Computed values

At the r2SCAN on r2SCAN+rVV10 geometries level, an Al atom (in C2H6Al; bonded to 2 C, and to F and O of the surface) of reacted AlMe2Cl (split into C2H6Al (on F, O and Zn) and Cl (on Zn)) on ZnO(10-10) (wurtzite), fluorinated, 11.9 F per square nanometre (coverage 0.75 per nm²) (remark: the surface is metastable, as it has a lower form; other products may be lower) shows an initial-state Bader charge of Al (no core hole) of 2.39 e, a QTAIM charge of Al in the presence of the core hole, including the hole's charge of 2.60 e and a Bader electron gain ΔN of the adsorbate in response to core ionization (overestimates the transferred charge) of 0.32.
At the r2SCAN level, the sulfur–carbon complex (S_{N}–C_{N}) in wurtzite aluminum nitride (charge 0) shows an Al Bader charge (one atom, 1.3 Å from the defect center) of 2.34 e, an Al Bader charge (one atom, 2.1 Å from the defect center) of 2.37 e, a ⟨q_Bader⟩ over 2 Al atoms at 2.7 Å from the defect centre of 2.38 e, a ⟨q_Bader⟩ over 2 Al atoms at 3.0 Å from the defect centre of 2.37 e, an Al Bader charge (one atom, 3.7 Å from the defect center) of 2.38 e and a ⟨q_Bader⟩ over 2 N atoms at 3.9 Å from the defect centre of -2.40 e.
According to r2SCAN, the hydrogen–nitrogen complex (H_{i}–N_{O}) in rhombohedral lanthanum aluminate (R-3c, No. 167) (charge 0) has a ⟨q_Bader⟩ over 2 Al atoms at 2.0 Å from the defect centre of 2.51 e, a ⟨q_Bader⟩ over 2 O atoms at 2.4 Å from the defect centre of -1.55 e, a ⟨q_Bader⟩ over 2 La atoms at 2.6 Å from the defect centre of 2.13 e, a ⟨q_Bader⟩ over 2 O atoms at 2.7 Å from the defect centre of -1.56 e, a ⟨q_Bader⟩ over 2 O atoms at 2.8 Å from the defect centre of -1.56 e and a ⟨q_Bader⟩ over 2 La atoms at 2.9 Å from the defect centre of 2.14 e.
According to r2SCAN, the potassium–aluminum complex (K_{i}–Al_{Si}) in α-quartz silica (P3221, No. 154) (charge 0, atom: Al with 4 O at 1.70 to 1.77 Å, part of the defect) has a ground-state partial charge on aluminum from Bader analysis of 2.50 e.
At the r2SCAN level, substitutional aluminum on the niobium site (Al_{Nb}) in NbSi2 (niobium disilicide) (P6222, No. 180) shows a QTAIM atomic charge q(Al) of 2.00 e, a μ(Al) of 0 μ_B, a V_rel of -0.6 Å³, a shortest aluminum-silicon distance of 2.61 Å and a shortest aluminum-niobium distance of 3.23 Å.
At the r2SCAN on r2SCAN+rVV10 geometries level, a surface Al atom (bonded to 5 Al, and to C of the adsorbate; 0.4 Å above the adsorbate-free surface's top heavy atom) beside reacted Mo(CO)6 (split into C6MoO5 (on Al) and O (on Al)) on bare Al(111) (coverage 0.91 per nm²) (remark: other products may be lower) shows an initial-state Bader charge of Al (no core hole) of 0.95 e and a QTAIM charge of Al in the presence of the core hole, including the hole's charge of -0.17 e.
According to r2SCAN, the oxygen–silicon complex (O_{i}–Si_{Al}) in alpha-alumina (R-3c, No. 167) (charge -3, atom: Al with 6 O at 1.92 to 2.26 Å and 1 Si at 2.40 Å, 2.4 Å from the defect) has a ground-state partial charge on aluminum from Bader analysis of 2.45 e and a Bader charge difference Δq of Al (defective minus pristine crystal) of -0.06 e.
According to r2SCAN, the germanium–aluminum complex (Ge_{Ga}–Al_{Ga}) in wurtzite gallium nitride (charge +1, atom: Al with 4 N at 1.88 to 1.94 Å, part of the defect) has a ground-state partial charge on aluminum from Bader analysis of 2.41 e.
At the r2SCAN level, an Al atom (bonded to 1 O at 1.82 Å and 8 Ti at 2.70 to 3.16 Å; bonded to the added O; in the electrode's outer plane) at interstitial O (1.8 Å into the amorphous HfO2 from the electrode's outer plane) in a stack of non-crystalline HfO2 confined between the (001) faces of two Ti3AlC electrodes (remark: one small model of the interface; the stack's own moments are left out) shows a ground-state atoms-in-molecules (AIM) charge on Al of -0.36 e.
According to r2SCAN, an Al atom (bonded to 6 O at 1.85 to 2.09 Å; 3.0 Å into the amorphous Al2O3 from the electrode's outer plane) in a stack of Al2O3 (amorphous) between the (110) faces of two molybdenum electrodes (remark: one small model of the interface; the stack has a lower, rebuilt form) has a ground-state atoms-in-molecules (AIM) charge on Al of 2.60 e and an increase in electron population on the core-hole atom from states within about 1 eV of the Fermi energy of 0.02.
At the r2SCAN on r2SCAN+rVV10 geometries level, an Al atom (bonded to 2 C and Cl, and to N of the surface) of intact adsorbed AlMe2Cl on (10-10) face of beta-Si3N4 bearing 4.5 NH2 and 4.5 NH species per square nanometre (coverage 0.76 per nm²) shows an initial-state Bader charge of Al (no core hole) of 2.33 e, a QTAIM charge of Al in the presence of the core hole, including the hole's charge of 2.44 e and a Bader electron gain ΔN of the adsorbate in response to core ionization (overestimates the transferred charge) of 0.20.
At the r2SCAN on r2SCAN+rVV10 geometries level, an Al atom (in AlClHO; bonded to O and Cl, and to 2 O of the surface) of the adsorbed product of the step O-AlCl2* + H2O → O-AlCl(OH)* + HCl (earlier: AlCl3 monomer binds at O-H and loses Cl as HCl) on hydroxylated hexagonal La2O3(0001), with 10.0 OH per nm² (coverage 0.83 per nm²) (remark: one of several forms of this termination; the surface is metastable, as it has a lower form; the product may have lower forms) shows an initial-state Bader charge of Al (no core hole) of 2.45 e.
According to r2SCAN, the tellurium–silicon complex (Te_{As}–Si_{Al}) in zinc-blende aluminum arsenide (charge 0, atom: Al with 3 As at 2.44 to 2.45 Å and 1 Te at 2.64 Å, 2.6 Å from the defect) has a ground-state partial charge on aluminum from Bader analysis of 1.98 e and a Bader charge difference Δq of Al (defective minus pristine crystal) of -0.01 e.
According to r2SCAN on r2SCAN+rVV10 geometries, an Al atom (bonded to 3 C, and to O of the surface) of intact adsorbed AlEt3 on bare monoclinic ZrO2(-111) (coverage 0.75 per nm²) has an initial-state Bader charge of Al (no core hole) of 2.33 e, a QTAIM charge of Al in the presence of the core hole, including the hole's charge of 2.43 e and a Bader electron gain ΔN of the adsorbate in response to core ionization (overestimates the transferred charge) of 0.21.
According to r2SCAN, a substitutional aluminum impurity (Al_{W}) in W (tungsten) (Im-3m, No. 229) (108-site supercell) has a QTAIM atomic charge q(Al) of 1.58 e, a shortest aluminum-tungsten distance of 2.77 Å, a displacement of Al from the ideal lattice site of 0.00 Å, a coordination number of Al of 8, a V_rel of -1.7 Å³ and an average principal value of the force-dipole tensor of -3.5 eV.